Within DD-PBE0 on HSE06 geometries, C on O's site next to Si on Ga's site in beta-Ga2O3 (C2/m) (charge 0, spin 1/2, on the Ga site with 4 O at a mean 1.84 Å and the O site with 3 Ga at a mean 1.87 Å, about C1 symmetry, nucleus: Ga with 1 C at 1.94 Å and 5 O at 1.98 to 2.20 Å, 1.94 Å from the atom with the most spin) is found to have a quadrupole coupling eQVzz/h of ⁶⁹Ga of -52.6 MHz and a net spin on the atom (in its Voronoi cell) of 0.002 electrons.
Within DFT-HSE06, Si incorporated on the Ga sublattice complexed with Fe incorporated on the Ga sublattice (Si_Ga–Fe_Ga) in wurtzite gallium nitride (P6_3mc) (charge +1, spin 5/2, about C1 symmetry, nucleus: Ga with 4 N at 1.94 to 1.96 Å, 3.2 Å from the atom with the most spin) (remark: the sign means little, as η is near 1) is found to have a quadrupole coupling eQVzz/h of ⁶⁹Ga of 3.12 MHz and a field-gradient asymmetry η of 0.99.